DFT results

## monoclinic HfO2, N–H complex (N_O–H_i), O site, CN = 3 (Hf), d_avg = 2.08 Å, M = 1 μB (q = +3), 0 μB (q = +2), metastable at q = +3
HISS results
remark: it has rearranged away from the named sites; one charge is never the lowest (negative U); the pair isn't bound at some charges; such values missed their lab check
Franck–Condon shift d_FC in charge state +3, from the geometry of charge state +2: 1.45 eV
Huang-Rhys parameter for charge state +3, from the relaxed geometry of charge state +2: 34
ħΩ (charge +3, +3/+2 configuration coordinate): 38 meV
Franck–Condon shift d_FC in charge state +2, from the geometry of charge state +3: 1.61 eV
Huang-Rhys parameter for charge state +2, from the relaxed geometry of charge state +3: 38
ħΩ (charge +2, +3/+2 configuration coordinate): 38 meV